hexagonal PbCdSe2(10-10) [P63mc] (film thickness 11.0 Å) was studied in r²SCAN, where its surface energy equals 0.19 J/m2.
Within HSE06, rhombohedral LaAuO(11-20) [R-3m] (film thickness 10.1 Å) is found to have an electron affinity of 2.63 eV.
The (110) surface of MgZnSe2 [Pna21] (10.7 Å film) was studied in optB88-vdW, where its ionization energy equals 5.83 eV.
A neutral iridium vacancy in orthorhombic Mg6Ir [Cmcm] (42-atom simulation cell, Ir-rich chemical potentials) was studied in LDA (remark: doubtful: it includes the strain energy of another functional's geometry), where its defect formation energy equals 1.81 eV.
Within rev-vdW-DF2, orthorhombic MgY2Rh4P3 [C222] is found to have a density of states within about 0.4 eV of the Fermi level of 0.447 states/eV per atom.
Within HSE06, melilite-type Ba2MgGe2O7 is found to have a calculated widest gap near the Fermi level of 5.527 eV and a calculated gap between filled and empty levels of 5.527 eV.
hexagonal YPd2Sn [P63/mmc] was studied in PET-MAD-S 1.6 (machine-learned potential) (remark: without LO-TO splitting), where its top optical phonon equals 179 cm-1.
Within LDA, tetragonal MnTe4 [P4/mcc] (remark: not the ground state) is found to have a density of states within about 0.4 eV of the Fermi level of 0.611 states/eV per atom, a spin polarisation near the Fermi level of 46.02 % and a largest spin moment on one atom of 3.543 μB.